EAM (force field) predicts that CoAg2 in No. 225 has a lowest zone-centre optic mode frequency (negative when imaginary) of 137.9 cm-1. GW (G0W0@PBE) gives Li2HfMoO6 in R3 a computed band gap E_g of 3.93 eV. vdW-DF-C09 gives MnFeCoPd in No. 99 a total magnetic moment per atom of 1.65 μ_B/atom. DFT-PBE predicts that Ga2AlP2Sb in No. 156 has a calculated density of 4.086 g cm⁻³, an average nearest-neighbor distance ⟨d_NN⟩ of 2.431 Å, an a-axis length of 4.055 Å, a lattice parameter c of 9.991 Å and a mean bond length between the P site and its 4 nearest neighbours of 2.435 Å. DFT-PBEsol predicts that Pb2Ge3Si3 in No. 8 (on the lattice of Sn2Ge3Si3) (remark: doubtful) has a density of electronic states g(E) within roughly 0.2 eV on either side of the Fermi level of 0.061 states/eV per atom. DFT-PBE predicts that GeSi4C5 in No. 160 has a cell volume per atom of 10.8 A^3/atom. PBE+D3(BJ) gives rock salt lithium bromide in No. 225 (at 0.5 GPa) (remark: doubtful) a m_h* (harmonic average over directions) of 0.990 m₀. DFT-PBEsol predicts that Au5Ag6Al3 in No. 156 (on the lattice of Au5Ag6In3) has an average nearest-neighbor distance ⟨d_NN⟩ of 2.843 Å and a mean bond length between the Al site and its 12 nearest neighbours of 2.892 Å.